## Fd-3m Ge with [Si_Ge] = 1.4×10²¹ cm⁻³ (3.12% of lattice sites), regularly spaced neutral dopants, constrained to the pristine r2SCAN cell, no SO coupling, CBM assigned to the L point
TASK on r2SCAN geometries results
remark: not checked against measurements
shift of the lowest split CBM level upon doping: -0.029 eV
fraction of conduction-band-edge spectral weight in the lowest of the split levels: 74 %
change in energy on doping of the second-lowest level arising from the conduction band edge splitting: 0.123 eV
unfolding weight of the second CBM sublevel in order of increasing energy: 25 %